Within r2SCAN+rVV10, Ni2 Ta1 Te3 (P2₁/m) is found to have a shear modulus of 20 GPa and a Young's modulus of 51 GPa.

Within r2SCAN meta-GGA, Al8 Fe1 Y2 (P4/mmm) is found to have a shear modulus of 74 GPa and a Young's modulus of 172 GPa.

Within r2SCAN meta-GGA, lithium niobite (LiNbO₂) is found to have a shear modulus of 111 GPa and a Young's modulus of 272 GPa.

Within r2SCAN+rVV10, Ra1 Se3 Ta1 (P6₃/mmc) is found to have a shear modulus of 20 GPa and a Young's modulus of 53 GPa.